{"formula": "zinc-blende GeSi", "case": "platinum in an interstitial position, ordered structure, neutral charge state", "xc": "DFT-PBEsol", "remark": "from a small supercell, whose images affect the defect strongly; rough, as an atom is too loosely held to be harmonic", "on-site force constant of Pt along the softest direction [eV/Å²]": 1.7, "Pt self-force constant in the principal direction of intermediate stiffness [eV/Å²]": 10.2, "on-site force constant of Pt along the stiffest direction [eV/Å²]": 10.2}